Mg at the Σ3 (112)[1-10] symmetric tilt grain boundary (coherent twin) in bcc Mo (1.37 solute atoms per nm²) was studied in RPBE (remark: the same calculation in r2SCAN missed its lab check; the solute's site lies off the boundary plane), where its solute segregation energy from its most stable site in bulk Mo to the most favourable segregation site (negative for exothermic segregation) equals 0.00 eV.